crystal & case & functional & remark & result \\
\hline
amorphous InGaZnO_x (In/Ga/Zn molar ratio 2/1/3) & In atom (bonded to 7 O at 2.12 to 2.52 Å), quenched sample no. 1, free of defects & r²SCAN with semicore states & such values missed their lab check, which had only other elements; a learned potential made the glass & quadrupole coupling C_Q of ¹¹⁵In -187 MHz \\
amorphous InGaZnO_x (In/Ga/Zn molar ratio 10/1/1) & In atom (neighbours O at 2.11, 2.21, 2.22, 2.34 and 2.46 Å; H at 1.84 Å; nearest metal In at 3.36 Å; 1.84 Å from the defect) at an O vacancy holding two H (charge 0; as two H on metals; the missing O was bonded to 3 In; nearest metals In at 1.7 Å, In at 2.3 Å, In at 2.3 Å, In at 3.1 Å and In at 3.6 Å) & DFT (r2SCAN) & such values missed their lab check, which had only other elements; a learned potential made the glass; the sign means little, as η is near 1 & quadrupole coupling C_Q of ¹¹⁵In -258 MHz; field-gradient asymmetry η 0.91 \\